Computed values

When SiH3 adsorbed on bare NiAl(110) (coverage 1.08 per nm², intact) is calculated with RPBE, the shortest bond from adsorbate Si to surface Ni is 2.32 angstrom.
When SiH$_3$SiH on Si-terminated NiSi$_2$(111) is calculated with rev-vdW-DF2, the shortest Si–Ni bond length between adsorbate and surface is 2.38 angstrom, the shortest Si(adsorbate)–Si(surface) bond length is 2.46 angstrom, the longest silicon-hydrogen bond length in the adsorbate is 1.51 angstrom and the d_Si–Si of the adsorbed species is 2.34 angstrom.
When Ni(111) with adsorbed SiH is calculated with rev-vdW-DF2, the shortest Si–Ni bond length between adsorbate and surface is 2.19 angstrom and the d_Si–H of the adsorbed species is 1.50 angstrom.
We ran rev-vdW-DF2 on SiH$_3$Cl adsorbed on the (010) surface of NiSi with mixed Ni/Si termination (lattice parameters b < a < c) (remark: some starts fell apart, so it may be short-lived) and found that its shortest Si–Ni bond length between adsorbate and surface is 2.28 angstrom, its shortest H–Ni bond length between adsorbate and surface is 1.60 angstrom, its longest silicon-hydrogen bond length in the adsorbate is 1.71 angstrom and its d_Si–Cl of the adsorbed species is 2.10 angstrom.